{"compound": "amorphous phase of InGaZnO4 (270 K/ps quench)", "system": "O atom (of a hydroxyl; neighbours Zn at 2.05 Å (which has 4 O), Ga at 2.06 Å (5 O), In at 2.59 Å (6 O); H at 0.976 Å; 0.98 Å from the defect) at interstitial H (charge +1; as a hydroxyl; nearest metals Ga at 2.4 Å, Zn at 2.5 Å, Zn at 2.6 Å, In at 2.9 Å and Zn at 2.9 Å)", "method": "r²SCAN with half a core hole", "remark": "such values missed their lab check; a learned potential made the glass; includes a lasting rearrangement of the glass", "O K-edge absorption onset shift relative to the same atom without the defect [eV]": 1.65, "defect-induced shift of the same atom's O K-edge absorption centroid [eV]": 1.33}